## FeI2 (iron diiodide), two-dimensional structure
r²SCAN results
work function: 5.08 eV

## In2NAs in R3m
PBEsol results
lattice constant a: 3.861 Å
lattice constant c: 19.78 Å
density: 6.216 g/cm³
mean distance to the nearest neighbour: 2.290 Å

## Hf2ZrTiO8 (hafnium zirconium titanium oxide) in #111, biaxial ε∥ = -1%, (001) plane
LDA results
electron effective mass: 1.92 m_e

## In3GaAl2Sb6 in P-4m2
PBEsol results
lowest optical phonon at the zone centre (negative if imaginary): 33.49 cm⁻¹

## Ni2O7Si2Tl2 in #40
PBE+U results
magnetic moment: 0.31 μB/atom

## AgNdO2 (silver neodymium oxide) in #141
PBE results
density of states at the Fermi level: 0.367 states/eV per atom
spin polarisation near the Fermi level: 90.67 %
largest spin moment on one atom: 2.848 μB

## Co-Au compound Co2Au in #139
PBE results
remark: without LO-TO splitting
highest zone-center phonon: 247 cm-1

## CdCrMnO4 (cadmium chromium manganese oxide) in #15
PBEsol results
shortest distance from O to its first shell of neighbours: 1.891 Å
longest distance from O to its first shell of neighbours: 2.226 Å

## Y3Sc4N7 (yttrium scandium nitride) in #12, ordering with C2/m symmetry, 52% of pairs unlike
r²SCAN results
formation energy: -2.07 eV/atom

## GeO2Sn in #129
LDA results
formation energy: -1.31 eV/atom

## NiCdZn2O4 (nickel cadmium zinc oxide) in #38
PET-OMat-S (machine-learned potential) results
lowest optical phonon at the zone centre (negative if imaginary): 42.02 cm⁻¹

## YNiSi3 in Cmmm
PBEsol results
formation energy: -0.78 eV/atom